Computed values

With DFT (PBEsol), we obtain for the B impurity in a Σ3 [11̄0](112) symmetric tilt boundary of FCC Cu (1.6 solute atoms per nm²) (remark: the same calculation in r2SCAN missed its lab check) a ΔE_seg of the lowest-energy segregation site vs. the most stable bulk Cu site (negative = favourable) of -1.11 eV.